Calculated properties

## tetragonal Ni4S (P-421c), (001) face, 7.5 Å thick
PBEsol+DMFT results
largest lasting magnetic moment of any d shell in the paramagnetic regime: 0.691 μ_B
largest instantaneous d-electron local moment: 1.035 μ_B
quasiparticle mass enhancement 1/Z: 3.739

## hexagonal Ba3ZrRu2O9 (P63/mmc), neutral vacant barium site (site 2 of 2), pure-element reservoirs, 30-atom supercell
r2SCAN-L results
E_form: 6.80 eV

## orthorhombic NbMoS2Se2 (Imm2)
LDA results
density of states within about 0.4 eV of the Fermi energy: 0.382 states/eV per atom

## A15 Nb3Sn (Pm-3n), Co substituting for Sn, 1 in 8
PBEsol results
energy of substitution: 1.11 eV